Simulation summary

Sr3Lu2O5Te [P4/mmm]
functional: TASK
CBM effective mass: 0.49 mₑ

hexagonal CrIr3 [P63/mmc, No. 194], +1.5% strain applied along the [0001] axis
functional: DFT-PBEsol
energy difference ΔE with respect to the unstrained lattice: 5.315 meV atom⁻¹
uniaxial stress (tension positive): 8.384 GPa